Formula	Symmetry	System	Theory	Remark	Formation enthalpy [eV/atom]
FePtAu4	C2/m	-	DFT (r2SCAN)	-	0.03
strontium disulfide	C2/c, no. 15	-	hybrid DFT (HSE06)	-	-1.53
MgCoO3	R-3, no. 148	-	DFT (r2SCAN)	-	-1.84
CoPt2	I4/mmm	-	MACE-MPA-0 (machine-learned potential)	-	-0.10
wolframite-type ScNbO4	P2/c	-	GAM	doubtful: it includes the strain energy of another functional's geometry	-2.66
PbCdSn2Se4	C2/m, no. 12	-	PET-MAD-S 1.6 (machine-learned potential)	-	-0.53
Mg3ZnAl3	P63/m	-	hybrid DFT (HSE06)	doubtful: it includes the strain energy of another functional's geometry	0.01
Sr2Pb2Sb2O	I4mm, no. 107	-	LAK	doubtful: it includes the strain energy of another functional's geometry	-1.06
CoPdP	P4/nmm	-	hybrid DFT (HSE06)	doubtful: it includes the strain energy of another functional's geometry	-0.53
Zn5Se2Te3	Imm2	-	DFT (r2SCAN)	-	-0.66
Ga6TeSe2S3	P3m1, no. 156	-	DFT (LDA)	doubtful: it includes the strain energy of another functional's geometry	-0.55
Sr2RuH6	Fm-3m, no. 225	-	DFT (LDA)	doubtful: it includes the strain energy of another functional's geometry	-0.74
Hf4ZrRh	P4/mmm, no. 123	-	PET-OMat-S (machine-learned potential)	-	-0.28
PtAg	R-3m	-	MS-PBEl	doubtful: it includes the strain energy of another functional's geometry	0.01
Cr3WB4	Pc, no. 7	-	BEEF-vdW	-	-0.47
Ba2SrV3O9	P-3m1, no. 164	-	DFT (r2SCAN)	-	-2.98
La4In2O	I4/mmm, no. 139	-	r²SCAN+D3(BJ)	-	-1.25
Zr4RuPt3Ge4	Pm, no. 6	-	DFT (PBEsol)	-	-0.99
Hf2Ni2AlSb	I-42d	-	DFT (PBEsol)	-	-0.67
zirconium diselenide	R-3m, no. 166	isolated sheet, 1-layer slab	vdW-DF-cx	doubtful: it includes the strain energy of another functional's geometry	-1.34
ZrPt4S5Se5	Cm	sheet, 1 layer	r²SCAN+D3(BJ)-ATM	-	-0.66
ZnCdAc4O8	Cmmm, no. 65	-	DFT (r2SCAN)	-	-2.92
Cs2K2OsO4	C2/m, no. 12	-	r²SCAN+D3(BJ)	doubtful: it includes the strain energy of another functional's geometry	-1.45
RbAlSbH	R3m, no. 160	-	DFT (r2SCAN)	-	-0.46